Simulation summary

Formula	Symmetry	System	Functional	Mean atomic volume [Å³ per atom]
La2PbSnO6	R-3, No. 148	-	LDA	15.4
IrRh2Zn	I4/mmm, No. 139	-	r2SCAN	13.7
Pt2Ag3	R-3m	-	HISS	16.2
Hf4PdHg	P4/mmm, No. 123	-	PBEsol	19.9
Si3C	P-3m1	+3% uniaxial strain along [11-20]	HSE06	14.9
Cd5SeTe4	R3m, No. 160	-3% biaxial strain parallel to (0001)	r²SCAN+D3(BJ)-ATM	32.3
TiSnO4	Cmmm	-	PBEsol	11.3
Ca2NbO3	C2/m	-	MACE-MPA-0 (machine-learned potential)	12.7